DFT results

Formula, Space group, Method, Result
CaSiO3 (monocalcium silicate), "P212121, No. 19", DFT (PBEsol), theoretical direct band gap 4.959 eV
BaPtSn3, "I4mm, No. 107", hybrid DFT (HSE06), ΔHf -0.76 eV atom⁻¹